First-principles data

Within r2SCAN+rVV10, spinel CuIn5S8 is found to have a V/N of 21.8 Å³/atom.
UPtAl (space group P-62m) was studied in r²SCAN, where its V/N equals 19.9 Å³/atom.